DFT results

r2SCAN on r2SCAN+rVV10 geometries gives a Cl atom (in Cl3Ti; bonded to Ti, and to Ti of the surface) of the adsorbed product of the step O-H* + TiCl4 → O-TiCl3* + HCl on hydroxylated anatase TiO2(001), with 4.7 terminal OH per nm² (coverage 0.78 per nm²) (remark: the real surface's full reconstruction is left out; the product may have lower forms) an adsorbate's gain of Bader electrons with the core hole (which overstates the charge transfer) of 0.28.